First-principles data

At the HISS level, an O vacancy decorated with 2 F near the interface of amorphous SiO$_{2}$ on amorphous InGaZnO$_{4}$ (model no. 2) (5.7 Å from interface 1 on the amorphous SiO$_{2}$ side) (remark: one site in one model; not checked against measurements) shows an E$_{reaction}$ (passivation, F$_{2}$ reservoir) at E$_{F}$ = E$_{midgap}$ of amorphous InGaZnO$_{4}$, negative for exothermic of -8.85 eV and a passivation reaction energy (negative if exothermic) from 2 HF, releasing H$_{2}$, Fermi level at mid-gap of amorphous InGaZnO$_{4}$ of -2.77 eV.